DFT results

## TiVTa2C4 (P2/m, no. 10)
vdW-DF2 results
atomic volume: 11 Å³/atom

## NiSn (P63/mmc, no. 194), +1.5% axial strain in the [0001] direction
OFR2 results
density of states within about 0.2 eV of the Fermi energy: 0.525 states/eV per atom
mean Fermi velocity ⟨v_F⟩: 6.920 10⁵ m/s
strain energy E_s: 1.397 meV per atom
σ (uniaxial, tension positive): 2.026 GPa

## ordered MgTe0.75S0.25 (P-43m, no. 215)
vdW-DF2 results
atomic volume: 33 Å³/atom

## ordered Sn3Te0.5Se1.5 (Amm2, no. 38)
DFT-HSE06 results
theoretical band gap: 0.0 eV

## ω-Ti, +0.75% axial strain in the [0001] direction
DFT-HSE06 results
density of states within about 0.2 eV of the Fermi energy: 0.447 states/eV per atom
mean Fermi velocity ⟨v_F⟩: 2.234 10⁵ m/s
strain energy E_s: 1.040 meV per atom
σ (uniaxial, tension positive): 2.177 GPa

## FrRbAg2TeSe (C2/m, no. 12)
DFT-r2SCAN results
enthalpy of formation: -0.8 eV/atom

## YNiHgGe2 (I-4m2), +2.25% biaxial strain in the (001) plane
DFT-HSE06 results
density of states within about 0.2 eV of the Fermi energy: 0.197 states/eV per atom
strain energy E_s: 8.910 meV per atom
avg. in-plane stress (+ = tension): 3.106 GPa

## Zr2N2Se (C2/m, no. 12)
DFT-HSE06 results
atomic volume: 15 Å³/atom